DFT results

Crystal, Symmetry, Theory, Result
Ba₂ZnS₃, Pnma, r²SCAN+rVV10 shifted to the HSE06 gap, "index of refraction for a-polarized light (589 nm) 2.32; n (E ∥ b, λ = 589 nm) 2.37; n (E ∥ c, λ = 589 nm) 2.33"
RbBaCuCl4, P21/m, r²SCAN+rVV10 shifted to the HSE06 gap, "n (E ∥ b, λ = 589 nm) 1.73; index of refraction at 589 nm for light polarized 36° from the c-axis 1.76; n(589 nm) at 16° from the a axis 1.77"
Ag₂PdCr₂O₆, C2/m, r²SCAN+U shifted to the HSE06 gap, "n (λ = 589 nm, E nearly ⊥ ab) 2.42; n (E ∥ b, λ = 589 nm) 2.63; n(589 nm) at 8° from the a axis 2.67"
KPbPaS₄, Imma, r²SCAN+rVV10 shifted to the HSE06 gap, "index of refraction for a-polarized light (589 nm) 2.55; n (E ∥ b, λ = 589 nm) 2.40; n (E ∥ c, λ = 589 nm) 2.60"
NpNb₂O₈, C2/m, r²SCAN shifted to the HSE06 gap, "n (E ∥ b, λ = 589 nm) 2.15; index of refraction at 589 nm for light polarized 44° from the c-axis 2.21; n(589 nm) at 32° from the a axis 2.32"
TlYV₂O₈, I4̄m2, r²SCAN shifted to the HSE06 gap, "no(589 nm) 2.19; n (E ∥ c, λ = 589 nm) 2.34"
C₂₃H₄₅N₃O₃, P1, r²SCAN+rVV10 shifted to the HSE06 gap, index of refraction at 589 nm for light polarized 28° from the c-axis 1.56; principal refractive index at 589 nm (23° from b) 1.62; n(589 nm) at 30° from the a axis 1.65
RhPSe, Pbca, r²SCAN shifted to the HSE06 gap, "index of refraction for a-polarized light (589 nm) 5.15; n (E ∥ b, λ = 589 nm) 5.36; n (E ∥ c, λ = 589 nm) 5.45"